According to MACE-MPA-0 (machine-learned potential), a neutral O-site vacancy (VO) in cubic magnesium monoxide (MgO) (Pm-3n) (24-atom supercell, Mg-rich conditions) has a formation enthalpy of 0.89 eV.
According to PBE, a (11-20)-oriented surface of hexagonal Au₂AgSn (P-6m2) (8.3 Å thick) has an electron work function of 4.31 eV.
At the r2SCAN level, tetragonal HfZrTiGeO₈ (I-4) (remark: doubtful: it includes the strain energy of another functional's geometry) shows a formation energy referenced to the I-4 phases of HfZrGe₂O₈ and HfZrTi₂O₈ of -7.443 meV/atom.
At the PBEsol level, a Si-for-Al substitution (SiAl) (4-fold site) in rhombohedral Al₂NP (R3m) (with 7.14% silicon) shows a computed gap between the highest occupied and lowest unoccupied levels of 0.000 eV and a computed largest spacing between adjacent energy levels near the Fermi level of 0.287 eV.
According to RPBE, a (11-20)-oriented surface of trigonal ordered ZnSe₀.₅Te₀.₅ (P3m1) (6.2 Å thick) has an electron affinity of 3.22 eV.
According to PET-OMat-S (machine-learned potential), a neutral Ge interstitial (Geᵢ) in cubic Si₄GeC₃ (P-43m) (32-atom cell, chemical potentials of the pure elements) has a formation enthalpy of 3.40 eV.
At the HSEsol level, InGa3As4 (P3m1) shows a computed largest spacing between adjacent energy levels near the Fermi level of 0.620 eV and a computed gap between the highest occupied and lowest unoccupied levels of 0.620 eV. As measured, In0.25Ga0.75As (alloy, F-43m) has a band gap of 1.18 eV (film, strained on GaAs, optical measurement).
At the r2SCAN level, a (001)-oriented surface of pyrite-type platinum diantimonide (Pa-3) (6.5 Å thick) shows an ionization potential of 4.75 eV.